{"compound": "BaAuIn3", "space_group": "I4mm", "method": "r2SCAN", "remark": "without LO-TO splitting", "ω_max(Γ) [1/cm]": 145}
{"compound": "K2Tl3InCl6", "space_group": "C2", "method": "PET-OMAD-S (machine-learned potential)", "remark": "without LO-TO splitting", "ω_max(Γ) [1/cm]": 148}